DFT results

| Compound | Symmetry | Case | Theory | Result | observed |
|---|---|---|---|---|---|
| Mg | R3̄m | - | r2SCAN meta-GGA | density of states within about 0.2 eV of the Fermi energy 0.353 states/eV per atom | - |
| Ni₄Pd₂PtMn | P4mm | - | r2SCAN meta-GGA | density of states within about 0.2 eV of the Fermi energy 0.958 states/eV per atom; spin polarisation of the electronic states near the Fermi level -66.25 %; largest local magnetic moment (spin contribution) 3.798 Bohr magnetons | - |
| Co₂MoTi | Fm3̄m | - | revPBE | density of states within about 0.2 eV of the Fermi energy 0.727 states/eV per atom; mean Fermi velocity ⟨v_F⟩ 3.168 10⁵ m/s; spin polarisation of the electronic states near the Fermi level 43.08 %; largest local magnetic moment (spin contribution) 1.439 Bohr magnetons | - |
| In₃Au₇ | C2 | - | revTPSS | density of states within about 0.2 eV of the Fermi energy 0.248 states/eV per atom | - |
| SnMn₃N | Pm3̄m | - | SCAN | density of states within about 0.2 eV of the Fermi energy 0.642 states/eV per atom; spin polarisation of the electronic states near the Fermi level -63.45 %; largest local magnetic moment (spin contribution) 3.446 Bohr magnetons | SnMn3N (T1 tetragonal (c/a > 1)): ordered moment 3.5 μB (for Mn, Mn(III) site, approximate, preliminary data, neutron diffraction) |
| nickeline (NiAs) | - | (101̄0) biaxial strain, ε = -1% | PW91 | density of states within about 0.2 eV of the Fermi energy 0.564 states/eV per atom; mean Fermi velocity ⟨v_F⟩ 5.386 10⁵ m/s | - |
| InBi | P4/nmm | - | PBE+D3(BJ) | density of states within about 0.2 eV of the Fermi energy 0.264 states/eV per atom; mean Fermi velocity ⟨v_F⟩ 6.754 10⁵ m/s; isotropically averaged Drude plasma energy 4.024 eV; Drude ħω_p (ab-plane component) 4.340 eV; ρ_0λ averaged over transport directions 29.05 10⁻¹⁶ Ω m²; (ρλ)_ab 25.75 10⁻¹⁶ Ω m² | - |
| NiPtGe₂ | Pmc2₁ | uniaxial [010] strain of +2.4% | r2SCAN meta-GGA | density of states within about 0.2 eV of the Fermi energy 0.281 states/eV per atom | - |